First-principles data

[DD-PBE0 on HSE06 geometries] MgO (Fm-3m, no. 225), substitutional N on the O site (N_O), +2 charge state, S = 1/2, near-C2v symmetry (remark: this charge is never the stable one): summed spin population Σρ(Mg) = 0.04 electrons, summed spin population Σρ(N) = 0.75 electrons, summed spin population Σρ(O) = 0.21 electrons